First-principles data

We ran rev-vdW-DF2 on trigonal Se (space group P3121) (-1% biaxial strain in the (10-10) plane) and found that its lowest zone-centre optic mode frequency (negative when imaginary) is 124.2 cm⁻¹, its isotropic average of the lattice thermal conductivity tensor at 300 K is 2.667 W/m·K, its phonon thermal conductivity perpendicular to the c-axis at 300 K is 1.636 W/m·K, its lattice contribution to the c-axis thermal conductivity at 300 K is 4.731 W/m·K and its isotropic average of the lattice thermal conductivity tensor at 300 K in the absence of isotopic disorder is 2.717 W/m·K. In experiments on unstrained Se (gray, P3121), the thermal conductivity is 1.31 W/(m K) (in the basal plane, 300 K) and the thermal conductivity is 4.52 W/(m K) (along c, 300 K). In experiments on unstrained Se (hexagonal, P3121), the thermal conductivity is 2.04 W/(m K) (298 K). We ran DFT (PBEsol) on RuAl2 (space group I4/mmm) (-2.25% uniaxial strain along [110]) and found that its strain-induced change in total energy is 6.868 meV atom⁻¹ and its applied uniaxial stress (σ > 0 for tension) is -7.172 GPa. We ran DFT-LDA on ordered In0.25Al0.5Ga0.25As0.5Sb0.5 (space group Pm, monoclinic) and found that its E_form is -0.21 eV per atom. When SnGe2 (tin germanide) (space group I41/amd, tetragonal) is calculated with DFT (PBEsol), the E_form is 0.05 eV per atom. When GeS3Sb (space group R-3, rhombohedral) is calculated with SevenNet-l3i5+D3(BJ) (machine-learned potential) (remark: without LO-TO splitting), the highest-frequency Γ mode without LO–TO splitting is 371 cm⁻¹. When La2LuAlO6 (lanthanum lutetium aluminum oxide) (space group R-3, rhombohedral) is calculated with r2SCAN meta-GGA, the static dielectric constant ε0 is 31.8. When TaNb5N6 (tantalum niobium nitride) (space group P-62m, hexagonal) is calculated with PET-OMat-S (machine-learned potential), the E_form is -1.08 eV per atom. We ran r2SCAN meta-GGA on the Pt-Pd compound PtPd (space group P-6m2, hexagonal) and found that its elastic stiffness constant C13 is 153.0 GPa, its elastic stiffness constant C33 is 319.3 GPa, its elastic stiffness constant C44 is 23.98 GPa, its Poisson's ratio (Hill) is 0.405, its longitudinal sound velocity vl (polycrystalline) is 4.178 km/s and its isotropic aggregate VS is 1.667 km/s. When Ru4Cu3NiP4 (ruthenium copper nickel phosphide) (space group P-43m, cubic) is calculated with SevenNet-0 (machine-learned potential) (remark: without LO-TO splitting), the highest-frequency Γ mode without LO–TO splitting is 352 cm⁻¹. We ran r2SCAN+D3(BJ) on S3SeTe2Zr3 (space group Cm, monoclinic) (-1.5% (001) biaxial strain) (remark: without LO-TO splitting) and found that its highest-frequency Γ mode without LO–TO splitting is 343 cm⁻¹. When ScAu4 (space group I4/m) is calculated with HSE06 hybrid DFT, the average volume per atom is 17.7 Å3/atom. When C2N2 (space group Pbca, orthorhombic) (under 3 GPa pressure) is calculated with rVV10, the calculated VBM–CBM gap is 3.84 eV.